Calculated properties

Ti2GeSi in P21/m, (001) surface, ending in Ge over Ti
functional: r²SCAN
tensile surface stress τ averaged over in-plane directions: 2.6 N/m

Ru2O5 in C2/c, (100) face, terminated by half a layer of O, with O and Ru beneath
functional: r²SCAN
tensile surface stress τ averaged over in-plane directions: 0.4 N/m

Sr6Bi3O2 in I4/mmm, (001) face, Sr-terminated, with Bi beneath
functional: r2SCAN+rVV10
tensile surface stress τ averaged over in-plane directions: 0.4 N/m

SrGeWO6 in P312, (0001) surface, ending in half a plane of Sr over 3 O
functional: r²SCAN
tensile surface stress τ averaged over in-plane directions: -1.2 N/m

Y3Pt2Si2 in Cmcm, (021) face, terminated by half a layer of Pt, with Y beneath
functional: r²SCAN
tensile surface stress τ averaged over in-plane directions: 1.3 N/m

Ho3PON4 in I4/mcm, (100) face, Ho-terminated, with 2 N beneath
functional: r²SCAN
remark: The ionisation energy lies outside the usual range, so it may be wrong; 4f levels left out
tensile surface stress τ averaged over in-plane directions: 1.7 N/m

Rh2MnAl in Fm-3m, (111) face, terminated by half a layer of Mn, with Rh beneath
functional: r²SCAN
tensile surface stress τ averaged over in-plane directions: 2.4 N/m

Mg4Ag3 in I4/mmm, (103) surface, ending in Ag over Mg, Mg, Ag and Mg
functional: r²SCAN
tensile surface stress τ averaged over in-plane directions: 1.2 N/m

TiMnPd6 in P4/mmm, (112) face, TiMnPd6-terminated, with TiMnPd6 beneath
functional: r²SCAN
tensile surface stress τ averaged over in-plane directions: 1.3 N/m

CaPdF4 in I4/mcm, (001) face, terminated by half a layer of Pd, with 2 F beneath
functional: r²SCAN
tensile surface stress τ averaged over in-plane directions: -1.0 N/m

Mg3Au in P-3c1, (0001) face, terminated by 3 Mg, with Mg beneath
functional: r²SCAN
tensile surface stress τ averaged over in-plane directions: 1.3 N/m

V3B4 in Immm, (001) face, V-terminated, with B beneath
functional: r²SCAN
tensile surface stress τ averaged over in-plane directions: 2.2 N/m

rubidium copper trichloride in C2/c, (110) face, RbCl-terminated, with Rb beneath
functional: r²SCAN
tensile surface stress τ averaged over in-plane directions: 0.1 N/m

Co2Si-type Pd2Sn, (001) face, Pd-terminated, with Sn beneath
functional: r²SCAN
tensile surface stress τ averaged over in-plane directions: 3.0 N/m

La5Ru3Al2 in I213, (110) face, terminated by half a layer of LaRu, with La beneath
functional: r²SCAN
tensile surface stress τ averaged over in-plane directions: 0.8 N/m

ScPdSi in Pnma, (101) surface, ending in ScSi over Sc
functional: r²SCAN
tensile surface stress τ averaged over in-plane directions: 0.0 N/m

WRh3 in P63/mmc, (10-11) face, terminated by 2 Rh, with WRh beneath
functional: r²SCAN
tensile surface stress τ averaged over in-plane directions: 4.0 N/m

delta′-dititanium nitride, (110) face, terminated by half a layer of Ti2N, with Ti2N beneath
functional: r²SCAN
tensile surface stress τ averaged over in-plane directions: 1.4 N/m

Ti5Si3B in P63/mcm, (0001) surface, ending in half a plane of Ti2B over Ti3Si3
functional: r²SCAN
tensile surface stress τ averaged over in-plane directions: 0.9 N/m

YPt2In in P63/mmc, (10-10) face, terminated by half a layer of In, with YPt2 beneath
functional: r²SCAN
tensile surface stress τ averaged over in-plane directions: 1.6 N/m

Ba2Sb in I4/mmm, (110) face, terminated by half a layer of Ba, with BaSb beneath
functional: r2SCAN+rVV10
tensile surface stress τ averaged over in-plane directions: 0.5 N/m

Ta3S2 in Aem2, (010) face, S-terminated, with Ta beneath
functional: r²SCAN
tensile surface stress τ averaged over in-plane directions: 1.6 N/m

silver tetrafluoroaurate in I4/mcm, (001) face, terminated by half a layer of Ag, with 2 F beneath
functional: r²SCAN
tensile surface stress τ averaged over in-plane directions: -0.6 N/m

Y2CS in R-3m, (10-14) face, Y-terminated, with CS beneath
functional: r²SCAN
tensile surface stress τ averaged over in-plane directions: 1.8 N/m